Calculated properties

1. thermal ALD of TiN on N/Ti-terminated TiN(100) from Ti(CH3)2Cp2, then (CH3)3CNH2, doses: 10 Pa for 2 s then 100 Pa for 10 s, with 5 s purges: a mean-field microkinetic model on RPBE//rev-vdW-DF2 (worse than guessing on published processes) (remark: this model missed its lab check; the model lacks some of a nitride's states, so a lack of growth may be false; the model has no sink for the precursor's carbon, so any that stays limits growth; no growth of TiN; that may be false, as this functional puts deposition too far uphill) net N growth per cycle at 100 °C 0.00 atoms/nm², net Ti growth per cycle at 100 °C 0.00 atoms/nm², net N growth per cycle at 200 °C 0.00 atoms/nm², net Ti growth per cycle at 200 °C 0.00 atoms/nm², net N growth per cycle at 300 °C 0.00 atoms/nm², net Ti growth per cycle at 300 °C 0.00 atoms/nm²